{"compound": "W_Mo defect in freestanding single-layer 2H-MoS2 at +2% biaxial strain", "method": "r2SCAN+rVV10", "remark": "not checked against measurements", "charge-neutral formation energy with respect to bcc tungsten and bcc molybdenum [eV]": 0.21}
{"compound": "near-interface N_O plus H in an a-Al2O3/a-In3GaZn2O8 stack", "system": "at a depth of 0.1 Å in amorphous In3GaZn2O8 from interface 1", "method": "HSE06", "remark": "one site in one model; the passivant doesn't stay bonded at the defect; its depth differs with its charge; this method missed its lab check", "isotropic HFCC (14N) of the atom with the largest spin population, charge state +4 [MHz]": 30.0}
{"compound": "amorphous indium gallium oxide with an atomic In:Ga ratio of 2:1", "system": "In atom (neighbours O at 2.11, 2.12, 2.17, 2.19, 2.21 and 2.25 Å; nearest metal In at 3.05 Å; 3.69 Å from the defect) at an O vacancy (charge +2; the missing O was bonded to 2 In and 2 Ga; nearest metals In at 1.8 Å, Ga at 2.1 Å, In at 2.2 Å, Ga at 2.6 Å and Ga at 3.4 Å)", "method": "LAK ΔSCF on r2SCAN geometries", "remark": "not checked against measurements; a learned potential made the glass; includes a lasting rearrangement of the glass; without the cell's charged background, about 0.2 eV higher per unit of positive charge", "In 3d binding energy relative to the average for indium in the defect-free film [eV]": -0.65}
{"compound": "hydrogen-terminated germanium (111) with one hydrogen atom on every surface atom", "system": "band of the umbrella of CH3 bonded to Si (3 modes per cell) at the reacting site after the step Ge-H* + SiMe3(NMe2) → Ge-SiMe3* + HNMe2, in-plane cell area of 1.2 nm²", "method": "r2SCAN+rVV10", "remark": "the product may have lower forms", "position of the band's lowest-lying mode in the harmonic approximation [cm^-1]": 1257, "harmonic wavenumber of the highest mode in the band [cm^-1]": 1269}
{"compound": "Sr4Sn3O10 (Ruddlesden-Popper)", "system": "stress-free P21/c crystal, undistorted RP cell directions, a no longer than b", "method": "PBEsol on r2SCAN+rVV10 geometries", "remark": "not checked against measurements; the Ruddlesden-Popper cell can't hold tilts that may lower it", "a-axis Born effective charge averaged over the O atoms [e]": -2.27, "mean Born effective charge Z*bb of O [e]": -2.27, "mean O Born charge Z* parallel to the c axis [e]": -2.23}
{"compound": "amorphous gallium zinc oxide with an atomic Ga:Zn ratio of 1:2", "system": "O atom (bonded to 1 Ga and 2 Zn; 3.50 Å from the defect) at an O vacancy (charge 0; the missing O was bonded to 1 Ga and 3 Zn; nearest metals Zn at 1.7 Å, Zn at 1.8 Å, Zn at 1.9 Å, Ga at 3.0 Å and Zn at 3.2 Å)", "method": "r2SCAN", "remark": "such values missed their lab check; a learned potential made the glass; includes a lasting rearrangement of the glass; the sign means little, as η is near 1", "¹⁷O quadrupolar coupling constant C_Q [MHz]": 3.65, "electric field gradient asymmetry parameter": 0.97}
{"compound": "hydroxylated α-Al2O3(1-102), with 4.1 terminal OH and 4.1 bridging OH per nm²", "system": "C atom (bonded to 2 H, O and C) of intact adsorbed EtOH, coverage 0.82 per nm²", "method": "HSE06 ΔSCF on r2SCAN+rVV10 geometries", "remark": "not checked against measurements", "ΔEB C 1s (ref. C bonded to 2 H, O and C in gaseous EtOH) [eV]": -0.52}
{"compound": "monoclinic HfO2", "space_group": "P21/c", "system": "Sn on Hf's site next to a vacancy of O, charge -2, on the O site with 3 Hf at 2.04 to 2.14 Å, atom: O with 2 Hf at 1.98 to 2.08 Å and 1 Sn at 2.16 Å, 2.2 Å from the defect", "method": "HSE06 ΔSCF on r2SCAN geometries", "remark": "such values missed their lab check", "O 1s XPS chemical shift vs. the equivalent site in the defect-free crystal [eV]": -0.97, "O 1s core-level binding energy shift relative to the average over O sites in the perfect crystal [eV]": -1.23}
{"compound": "a 4-atom Mg cluster on Pt(111)", "system": "lowest heaped or upright form", "method": "r2SCAN+rVV10", "remark": "the program warned about an electronic state", "shortest Mg-Mg distance in the cluster [angstrom]": 3.05, "nearest-neighbour distance to surface Pt [angstrom]": 2.50, "total Bader charge of the cluster [e]": 3.54, "sum of the Hirshfeld spin moments of the cluster atoms [μB]": 0.9, "cluster adhesion energy referenced to the unrelaxed gas-phase cluster in its supported shape (positive means bound) [eV]": 9.01}
{"compound": "C", "space_group": "Fd-3m, cubic", "system": "O–O defect pair (O_C–O_C), charge +1, spin 1/2, about Cs symmetry, nucleus: C with 4 C at 1.47 to 1.55 Å, 1.47 Å from the atom with the most spin, mean of 2 alike", "method": "r2SCAN on HSE06 geometries", "net spin within the atom's Voronoi cell [electrons]": -0.007}
{"compound": "amorphous-phase Nb2O5", "system": "reaction Nb-O + HF → Nb-F + H-O of one molecule with one Nb-O bond, one typical bond, r = 1.83 Å, θ(Nb–O–Nb) = 136°, nearest neighbors of attacked Nb: 5 O, of leaving O: 2 Nb", "method": "rev-vdW-DF2 on r2SCAN+rVV10 geometries", "remark": "the same calculation in r2SCAN+rVV10 missed its lab check on reaction energies; a learned potential made the glass; other bonds change too; the search is unsure in glasses with a metal; the attacked bond doesn't fully break", "net reaction energy E_rxn (reference: molecule in vacuum and empty glass matrix, negative values favorable) [eV]": -0.36}
{"compound": "an adatom of Nb on free-standing monolayer 2H-WS2", "method": "dielectric-dependent range-separated hybrid r2SCAN", "remark": "the same atoms are lower as another defect; a charge is only barely stable; such values missed their lab check", "acceptor level (0/-1) above Ev [eV]": 2.90, "acceptor level (0/-1) below Ec [eV]": 0.03, "vacuum-referenced (0/-1) charge transition level [eV]": -3.53}
{"compound": "O vacancy with added NH near the a-La2O3/a-SiO2 interface", "system": "at a depth of 0.5 Å in amorphous La2O3 from interface 1", "method": "HSE06", "remark": "one site in one model; a metastable level; the passivant doesn't stay bonded at the defect; an unsure charge correction; its depth differs with its charge; this method missed its lab check", "trap energy ET − EV for the +3/+2 transition, with respect to the a-La2O3 valence band [eV]": 1.80}
{"compound": "reaction H2* → 2 H* on Al-terminated θ-CuAl2(001) precovered with 21.9 H per nm²", "system": "in-plane cell area 1.46 nm²", "method": "harmonic transition-state theory on optB88-vdW//rev-vdW-DF2", "remark": "the same calculation in rev-vdW-DF2 missed its lab check on clean surfaces' barriers; a stray imaginary mode, so a lower structure may lie near; the surface itself rearranges; the layer rearranges into a higher form than its reference, and a lower one may exist", "log10(kf/s⁻¹) at 200 °C": -6.4, "log10(kf/s⁻¹) at 300 °C": -3.8, "log10(kf/s⁻¹) at 400 °C": -1.9}
{"compound": "slab model of the monoclinic ZrO2 (001) surface (P21/c, free-standing, 6 cation layers)", "system": "2×1 cell, bare, 2 Sc_Zr + 1 V_O per 54 Å² cell, dopants in the second cation layer", "method": "one-shot HSE06 on r2SCAN+rVV10 orbitals and geometries", "remark": "the same calculation in r2SCAN+rVV10 missed its lab check; includes a move of the O vacancy to the surface; the doped film is only metastable with the dopants in the middle; includes a rearrangement of a face with the dopants in the middle", "scandium segregation energy relative to the mid-slab position, negative values favorable [eV per Sc]": -0.327}
{"compound": "β-Si3N4(0001) with 6.0 OH and 6.0 NH per nm²", "system": "band of the bend of OH bonded to Si (4 modes per cell) at the reacting site before the step O-H* + Hf(NMe2)4 → O-Hf(NMe2)3* + HNMe2, 1.5 nm² cell", "method": "r2SCAN+rVV10", "remark": "such values missed their lab check in r2SCAN+rVV10", "intensity-weighted average harmonic wavenumber [cm^-1]": 980, "ω_harm (D in place of H) [cm^-1]": 747}
{"compound": "gas-phase reaction Nb(CH3)3Cl2 + HI → Nb(CH3)3ClI + HCl", "method": "transition-state theory with Eckart tunneling on PBE0-D3(BJ)//ωB97X-D3(BJ)", "remark": "the same calculation in ωB97M-V missed its lab check on rates", "log10 k_HPL at 100 °C (k in cm³/molecule/s)": -20.4, "log10 k_HPL at 200 °C (k in cm³/molecule/s)": -18.9, "log10 k_HPL at 300 °C (k in cm³/molecule/s)": -17.9, "log10 k_HPL at 400 °C (k in cm³/molecule/s)": -17.1}
{"compound": "3C-SiC", "space_group": "F-43m", "system": "Au on Si's site, 3C polytype, charge -1, spin 1, about C3v symmetry, nucleus: Si with 4 C at 1.85 to 1.90 Å, 3.09 Å from the atom with the most spin, mean of 6 alike", "method": "r2SCAN on HSE06 geometries", "remark": "the ground state is unsure; the isotropic part lacks core polarization", "²⁹Si isotropic hf coupling (Axx + Ayy + Azz)/3 [MHz]": 5.64, "²⁹Si anisotropic hyperfine parameter b (with A∥ = a + 2b) [MHz]": -0.27}
{"compound": "sinoite (Si2N2O)", "system": "B–N defect pair (B_Si–N_O), charge -1, spin 1/2, about C1 symmetry, nucleus: Si with 4 N at 1.69 to 1.75 Å, 1.69 Å from the atom with the most spin", "method": "r2SCAN on HSE06 geometries", "net spin within the atom's Voronoi cell [electrons]": 0.011}
{"compound": "amorphous indium zinc oxide with an atomic In:Zn ratio of 1:3", "system": "Zn atom (with a share of the trapped electrons; neighbours O at 1.98, 2.01 and 2.08 Å; nearest metal In at 2.68 Å; 1.86 Å from the defect) at an O vacancy holding one H (charge -1; as H on metal; the missing O was bonded to 1 In and 3 Zn; nearest metals Zn at 1.9 Å, Zn at 2.0 Å, Zn at 2.1 Å, In at 2.2 Å and Zn at 3.1 Å)", "method": "r2SCAN ΔSCF", "remark": "not checked against measurements; a learned potential made the glass; it may ionize in a larger cell; metals trap two of the electrons, and in HSE06 such forms are almost never as stable as charge +1; without the cell's charged background, about 0.2 eV higher per unit of positive charge", "Zn 2p binding energy relative to the average for zinc in the defect-free film [eV]": -0.20}
{"compound": "wurtzite GaN", "space_group": "P63mc", "system": "Sn on Ga's site next to interstitial H, net spin 1 μB at charge +1 and 0 μB at charge 0, in a metastable form at charge +1", "method": "r2SCAN", "remark": "one charge is never the lowest (negative U); this method missed its lab check", "donor level (+1/0) above Ev [eV]": 0.62, "donor level (+1/0) below Ec [eV]": 1.74}
{"compound": "product-side complex on the gas-phase ligand-exchange pathway from InF3 + SiH(CH3)3 to InHF2 + SiF(CH3)3", "system": "multiplicity = 1", "method": "ωB97M-V//ωB97X-D3(BJ)", "remark": "not checked against measurements", "H_rel (298 K, separated reactants as zero) [kJ/mol]": -211.6}
{"compound": "4H-SiC with SiO2 films on its polar faces", "system": "O vacancy (charge 0; 2.5 Å into the amorphous SiO2 from the interface at the C face (000-1) of 4H-SiC; nearest its centre are Si at 1.3 Å, Si at 1.4 Å and O at 2.3 Å) in a stack", "method": "PBEsol on HSE06 geometries", "remark": "atoms' shifts narrowly missed their lab check; one small model of the interface", "initial-state contribution to the defect-induced O 1s binding-energy shift ΔEB of an individual atom 2.6 Å from the defect center (algebraically largest of 3 distinct shifts at that distance) [eV]": 0.09, "defect-induced O 1s core-level binding-energy shift without final-state effects, for an individual atom 2.8 Å from the defect centre [eV]": 0.06, "defect-induced C 1s core-level binding-energy shift without final-state effects, for an individual atom 3.0 Å from the defect centre [eV]": 0.08, "defect-induced O 1s core-level binding-energy shift without final-state effects, for an individual atom 3.1 Å from the defect centre [eV]": 0.01, "defect-induced Si 2p core-level binding-energy shift without final-state effects, for an individual atom 3.2 Å from the defect centre [eV]": 0.06, "defect-induced O 1s core-level binding-energy shift without final-state effects, for an individual atom 3.2 Å from the defect centre [eV]": 0.07}
{"compound": "SnSSe on SnS2 with the S plane at the interface (S-Sn-Se upward), sliding from AbC AcB to AbC BaC stacking", "system": "site letters run upward, cations lowercase and anions uppercase, layers constrained to equal in-plane lattice constants", "method": "HSE06-D3(BJ) on r2SCAN+rVV10 geometries", "remark": "not checked against measurements", "Δ(V_vac,top − V_vac,bottom) [mV]": -17.4, "2D ferroelectric polarization (half the magnitude of the out-of-plane dipole change per area on switching) [pC/m]": 0.077}
{"compound": "reaction HfH(cyclo[CCHCHCHCH])Cp(NH)Cl* → HfHCp(NH)Cl* + cyclo[CCHCHCHCH]* on Hf/N-terminated HfN(100)", "method": "r2SCAN+rVV10//rev-vdW-DF2", "remark": "this method puts whole depositions too far uphill", "reaction energy for separately adsorbed reactants and products [eV]": 0.54}
{"compound": "amorphous In-Zn oxide (In:Zn = 1:5)", "system": "Zn atom (bonded to 3 O; to 4 O without the defect; 3.49 Å from the defect) at interstitial H (charge -1; as a hydroxyl; nearest metals Zn at 2.2 Å, Zn at 2.3 Å, Zn at 2.4 Å, Zn at 2.4 Å and Zn at 2.5 Å)", "method": "HSE06 on r2SCAN geometries", "remark": "such values missed their lab check; a learned potential made the glass; metals trap two of the electrons, and in HSE06 such forms are almost never as stable as charge +1; includes a lasting rearrangement of the glass", "⁶⁷Zn quadrupolar coupling constant C_Q [MHz]": 48.6}
{"compound": "MgO", "space_group": "Fm-3m", "system": "N on O's site, net spin 0 μB at charge +3 and 1 μB at charge +2", "method": "HISS", "remark": "it has rearranged away from the named sites; a lower electronic state was found; one charge is never the lowest (negative U); the carrier changes its orbital on the way; one vibration describes it poorly; such barriers missed their lab check, and real ones can be far lower", "Marcus barrier height for electron trapping at the defect with charge +3 [eV]": 0.64, "height of the crossing point above the initial-state minimum in the configuration coordinate diagram, hole capture at q = +2 [eV]": 0.77, "non-radiative hole-capture barrier by Marcus theory, starting from charge state +2 [eV]": 0.53}
{"compound": "the third transition state in the aqueous cleavage of the Si-Si bond of Si(OH)3-SiH2SiH3 (a cluster model of silicon) by OH⁻", "system": "3 further explicit waters, etchant at 1 mol/L, associative path; at this point: H transfer", "method": "B3LYP-D4/C-PCM", "Si–Si(leaving group) distance [angstrom]": 4.055, "imaginary-mode frequency νi (magnitude) [cm^-1]": 1082}
{"compound": "(111) face of silicon in which each topmost atom carries one CH3", "system": "F atom (in ClF, which has no bond to the surface; bonded to Cl) of reacted ClF3 (split into ClF (with no bond to the surface), CH3F (with CH3 from the slab, with no bond to the surface) and F (on Si)), adsorbate coverage of 0.87 per nm²", "method": "r2SCAN on r2SCAN+rVV10 geometries", "remark": "other products may be lower; less sure, as electrons probably drifted into a level that the hole pulls down; a charge-transfer final state, so the main line may lie higher", "atoms-in-molecules (AIM) charge on F with the core vacancy present and its charge counted [e]": 0.06, "change in adsorbate Bader electron population from the ground state to the core-hole state (overestimates electron transfer)": 0.69}
{"compound": "zinc-blende GaP", "space_group": "F-43m", "system": "Zr on Ga's site, in its lowest form at each charge", "method": "r2SCAN", "remark": "not checked against measurements", "acceptor level (0/-1) above Ev [eV]": 1.61, "pressure dependence of the (0/-1) level above EV, d(ET − EV)/dP [meV/GPa]": -5, "d[EC − ε(0/-1)]/dP [meV/GPa]": -14}
{"compound": "Al2O3 layer on the (0001) surface of Al0.25Ga0.75N", "system": "interstitial H (charge +1; 5.4 Å into the Al0.25Ga0.75N from the interface at the N face (000-1) of Al0.25Ga0.75N; nearest its centre are H at 0.0 Å, N at 1.0 Å and Ga at 1.9 Å) in a stack", "method": "PBEsol on HSE06 geometries", "remark": "atoms' shifts narrowly missed their lab check; one small model of the interface; the glass has partly ordered", "defect-induced N 1s core-level binding-energy shift without final-state effects, for an individual atom 1.0 Å from the defect centre [eV]": 0.83, "defect-induced Ga 2p core-level binding-energy shift without final-state effects, for an individual atom 1.9 Å from the defect centre [eV]": 1.33, "defect-induced Al 2p core-level binding-energy shift without final-state effects, for an individual atom 2.3 Å from the defect centre [eV]": 0.36, "defect-induced Ga 2p core-level binding-energy shift without final-state effects, for an individual atom 2.3 Å from the defect centre [eV]": 0.40, "defect-induced Ga 2p core-level binding-energy shift without final-state effects, for an individual atom 2.6 Å from the defect centre [eV]": 0.43, "mean initial-state N 1s core-level shift (CLS) in binding energy due to the defect for 2 atoms at 2.6 Å from its centre [eV]": 0.69}
{"compound": "amorphous indium zinc oxide with an atomic In:Zn ratio of 5:1", "system": "O atom (bonded to 4 In; 3.90 Å from the defect) at an O vacancy (charge 0; the missing O was bonded to 3 In; nearest metals In at 1.7 Å, In at 1.8 Å, In at 2.1 Å, In at 3.5 Å and In at 3.8 Å)", "method": "LAK on r2SCAN geometries", "remark": "such values missed their lab check; a learned potential made the glass; it may ionize in a larger cell; the sign means little, as η is near 1", "¹⁷O quadrupolar coupling constant C_Q [MHz]": -2.02}